Calculated properties

Crystal	System	Functional	Remark	⁶⁹Ga isotropic hyperfine coupling [MHz]	Axial hyperfine coupling constant b of ⁶⁹Ga (with A∥ = a + 2b) [MHz]
wurtzite gallium mononitride	Ni$_{\mathrm{Ga}}$, charge 0, spin 3/2, about C3v symmetry, nucleus: Ga with 4 N at 1.95 Å, 5.51 Å from the atom with the most spin, mean of 3 alike	DD-PBE0 on HSE06 geometries	the isotropic part lacks core polarization	-0.96	0.12
β-gallium sesquioxide	Co$_{\mathrm{Ga}}$, charge -1, spin 3/2, on the Ga site with 6 O at a mean 2.00 Å, about Cs symmetry, nucleus: Ga with 4 O at 1.84 Å, 3.26 Å from the atom with the most spin	HSE06	the isotropic part lacks core polarization	2.75	0.47